Computed values

Crystal & Symmetry & System & Theory & Result \\
\hline
tetragonal ordered Hf$_{0.5}$Ti$_{0.5}$Te$_2$ & P$\bar{4}$m2 & - & PBE & average volume per atom 28.9 Å³/atom \\
monoclinic ordered InP$_{0.375}$As$_{0.625}$ & Pm & -1% isotropic strain within the (001) plane & r2SCAN & calculated energy gap 0.41 eV \\
tetragonal ordered Hf$_{0.25}$Zr$_{0.75}$S$_2$ & P$\bar{4}$2m & external pressure of 1.5 GPa & GFN1-xTB (tight binding) & calculated E$_g$ (direct) 0.646 eV \\
Ga2AlN3 & P3m1 & -2.4% uniaxial strain along [11-20] & PET-MAD-S 1.6+D3(BJ) (machine-learned potential) & strain energy 6.420 meV/atom; uniaxial stress (+ tensile, − compressive) -7.894 GPa \\
MgZnO2 & R-3m & - & PBEsol & harmonic mean of the directional hole effective masses 1.169 m0 \\
tetragonal CsKAgInCl$_6$ & P4$_2$/mmc & - & PET-MAD-S 1.6 (machine-learned potential) & maximum zone-centre phonon frequency ω$_{max}$ of the modelled cell 294.4 cm^-1; E − E(F$\bar{4}$3m ordering) -1.292 meV/atom \\
nitratine (sodium nitrate) & R$\bar{3}$c & external pressure of 6 GPa & PBEsol & wavenumber of the lowest-lying optical phonon at the Brillouin zone centre (negative if imaginary) 17.16 cm^-1 \\
In2GaAlP4 & Cm & - & SevenNet-0 (machine-learned potential) & ΔE$_f$ -0.35 eV per atom \\